Rb2HgPdF6 in Fm-3m was studied in r2SCAN, where its energy above hull (E_hull) equals 18 meV/atom, its energy of cohesion equals 3.27 eV/atom, its mass per unit volume equals 5.68 g/cm3 and its spin-orbit-corrected formation energy per atom equals -2.135 eV/atom.
Within r2SCAN, monoclinic La2Pt4B in P21/m, No. 11 (remark: elastically unstable) is found to have an elastic constant C11 of 150 GPa, an elastic constant C12 of 111 GPa, an elastic constant C13 of 104 GPa, an elastic constant C22 of 144 GPa, an elastic constant C23 of 92.5 GPa and an elastic constant C33 of 194 GPa.
cubic antiperovskite manganese copper nitride was studied in r2SCAN, where its orbital-resolved DOS at EF for Mn 3d (eV⁻¹ per Mn atom) equals 0.33, its orbital-resolved DOS at EF for Cu 3d (eV⁻¹ per Cu atom) equals 0.076 and its orbital-resolved DOS at EF for N 2p (eV⁻¹ per N atom) equals 0.13.
Within r2SCAN+rVV10, orthorhombic Rb5BiO4F2 in Amm2, No. 38 is found to have a ΔE(VB1–VB2) of 0.00 eV.